DFT results

Ba₂HfO₄ [I4/mmm, no. 139], at 15 GPa; HSE06 hybrid DFT (remark: doubtful: two programs disagree under PBEsol); calculated smallest direct gap: 5.074 eV; elastic constant C33: 329.8 GPa; Poisson's ratio (Hill average): 0.336; longitudinal speed of sound in a polycrystal: 5.902 km/s
Zr₅W₂ [R3̄m, no. 166]; HISS; calculated band gap: 0.00 eV
Rb2CaHgF6 [Fm-3m]; HSE06 hybrid DFT; calculated smallest direct gap: 5.610 eV; hole mass (harmonic mean over directions): 1.621 m_e
Ti₂FeIr₂CuGa₂ [P4̄m2, no. 115], -1.5% biaxial strain in the (001) plane; r2SCAN meta-GGA (remark: doubtful); energy relative to the unstrained cell: 5.685 meV/atom; mean in-plane stress, positive in tension: -4.314 GPa